Calculated properties

compound & case & method & remark & result \\
\hline
interface-adjacent O vacancy for o-Hf$_{0.5}$Zr$_{0.5}$O$_2$(100) on a-Al$_2$O$_3$ & site bonded to 1 Hf and 2 Zr, 2.1 Å on the orthorhombic Hf$_{0.5}$Zr$_{0.5}$O$_2$ side of interface 2 & HSE06 & one site in one model; this method missed its lab check & vertical level above valence band of orthorhombic Hf0.5Zr0.5O2 (charge +1 to 0) 4.90 eV; relaxation energy after the vertical transition (charge +1 to 0) 0.97 eV; vertical level above valence band of orthorhombic Hf0.5Zr0.5O2 (charge 0 to +1) 2.95 eV; relaxation energy after the vertical transition (charge 0 to +1) 0.98 eV; mass-weighted displacement ΔQ between the charge states (+1/0) 2.9 amu^½ Å \\
interstitial O near the interface of orthorhombic Hf0.5Zr0.5O2(100) on amorphous SiO2 & 0.4 Å into the orthorhombic Hf0.5Zr0.5O2 from interface 2, bonded to 1 Hf + 1 Si + 1 Zr at charge +2, bonded to 1 Hf + 1 Si + 1 Zr at charge -2 & HSE06 & one site in one model; a metastable level; the defect moves or rebonds away from this site; this method missed its lab check; includes rebonding & vertical level above valence band of orthorhombic Hf0.5Zr0.5O2 (charge -1 to 0) 0.31 eV; relaxation energy after the vertical transition (charge -1 to 0) 3.05 eV; mass-weighted displacement ΔQ between the charge states (0/-1) 5.7 amu^½ Å \\